LuTaO₄ (lutetium orthotantalate) in P4̄m2 was studied in PBE, where its orientationally averaged effective hole mass (harmonic average) equals 1.455 m_0.
Within PBE, ordered Sn₀.₇₅Ge₀.₂₅O₂ in C2/m (under uniaxial strain of -0.8% in the [010] direction) is found to have an orientationally averaged effective hole mass (harmonic average) of 1.551 m_0.